{"compound": "rhombohedral Bi1 Li1 O2", "space_group": "R-3m", "system": "(11-20) slab", "method": "band alignment in G0W0 (on r²SCAN's bands)", "IP (G0W0) [eV]": 5.02, "G0W0 electron affinity of the most stable surface [eV]": 1.81}